Simulation summary

crystal, space group, functional, remark, SrCaF4–SrMgF4 mixing energy (P4/mmm endmembers as reference) [meV atom⁻¹]
Sr2CaMgF8, I4/mmm, PBE0, doubtful: it includes the strain energy of another functional's geometry, 4.381